Simulation summary

At the r2SCAN level, Cs2KNb3O9 (P3m1) shows a formation energy per atom of -2.7 eV per atom.

At the PET-OMat-S (machine-learned potential) level, GeSi7 (P-4m2) (+1.5% equibiaxial strain in (001)) shows a κl,avg (300 K) of 58.38 W/m-K, a κ_lat ⊥ c at 300 K of 69.15 W/m-K, a lattice thermal conductivity in the c direction at 300 K of 36.85 W/m-K and a direction-averaged lattice contribution to the thermal conductivity at 300 K with every element isotopically pure of 64.03 W/m-K.

At the optB88-vdW level, Nb2PtAu (P4/mmm) shows a formation energy per atom of -0.3 eV per atom.

According to PBEsol, InGa3P3Sb (P3m1) (+0.8% biaxial strain in the (11-20) plane) has a lowest ω_opt(Γ) (< 0 if imaginary) of 41.46 1/cm.

At the HSE06 level, Mg2Zr2Li (I4/mmm) (remark: doubtful: it relaxed to a cell whose proportions differ from the given one's by over 8%) shows a lowest ω_opt(Γ) (< 0 if imaginary) of 94.11 1/cm.

According to PET-MAD-S 1.6 (machine-learned potential), Mg3WP3 (Cmcm) has a formation energy per atom of -0.1 eV per atom.

At the r2SCAN level, BaTaNbO6 (Cm) (uniaxial strain ∥ [001]: -0.75%) shows an atomic volume of 16 A^3/atom.

At the r2SCAN level, TaNb7 (P4/mmm) shows a lowest ω_opt(Γ) (< 0 if imaginary) of 97.94 1/cm.

According to MACE-MPA-0 (machine-learned potential), Sr2Cr3As2O2 (I-4m2) (P = 12 GPa) has an atomic volume of 15 A^3/atom.

According to PBEsol, ZrTaPt (P4/nmm) (remark: without LO-TO splitting) has a highest-frequency Γ mode without LO–TO splitting of 188 1/cm.

According to r2SCAN, In2AlP2As (P3m1) has an atomic volume of 25 A^3/atom.

At the r2SCAN level, Ra2LaSbO6 (R-3) (remark: doubtful: the cell may not be fully relaxed) shows a lowest ω_opt(Γ) (< 0 if imaginary) of 55.50 1/cm.

At the HSE06 level, Sr3S2Te (P-3m1) (on the lattice of Ba3S2Te) shows a calculated lowest direct bandgap of 2.680 eV.

According to HSE06, NdInO (P4/nmm) has a net magnetization of 1.0 μB/atom.

At the PBEsol level, GeSi6C (R3m) (uniaxial strain ∥ [1-100]: +1.6%) shows an atomic volume of 18 A^3/atom.

According to r2SCAN, AgRh2Si (P4/mmm) has a basal-plane ρe-ph at 300 K of 7.747 uOhm cm, a 300 K lattice-scattering resistivity along c of 14.77 uOhm cm, a λ of 0.268 and a 300 K electron mean free path of 14.61 nm.

At the LDA level, Mg3ZnO4 (I4/mmm) (remark: doubtful: it includes the strain energy of another functional's geometry) shows a formation energy per atom of -2.7 eV per atom.

At the r2SCAN level, Rb3In2I5 (C2/m) shows an atomic volume of 47 A^3/atom.

According to PBEsol, MgSb4O8 (P-1) (at the lattice parameters of MgBi4O8) has a lowest ω_opt(Γ) (< 0 if imaginary) of -145.5 1/cm.

According to PBEsol, In2S2Se (Imm2) (remark: without LO-TO splitting) has a highest-frequency Γ mode without LO–TO splitting of 293 1/cm.

According to HSE12, SnGe3 (R-3m) has an atomic volume of 26 A^3/atom.

At the optPBE-vdW level, BiSF (P63mc) shows a formation energy per atom of -1.4 eV per atom.

At the GW (G0W0 from HSE06) level, InGaAs2 (Cm) shows a calculated band gap Eg of 0.9 eV. As measured, Ga0.5In0.5As (alloy) has a band gap of 0.8 eV (polycrystal, 100 K, direct, n = 5e16 to 2.5e18 cm-3, photoconductivity).

At the rMS-RPBEl level, Pt7Sb (Fm-3m) shows a DOS within ~0.2 eV of EF of 1.079 states/eV per atom.